First-principles data

Q: What does r2SCAN give for Ni20Sn3B6 (Fm-3m)?
A: The E_compound − E_competing phases is 9 meV atom⁻¹ and the density of states at the Fermi level is 0.65 per eV per atom.

Q: What does r²SCAN+U+rVV10 give for HfV3OF17 (Pc)?
A: The cell volume per atom is 12 Å³/atom.